Computed values

According to PBEsol, NaSr3PbB3N6 [R-3m] (remark: doubtful: the cell and its end members may not have kept one structure) has an energy of mixing from NaSr4B3N6 and NaPb4B3N6 in the Im-3m structure of -9.704 meV/atom.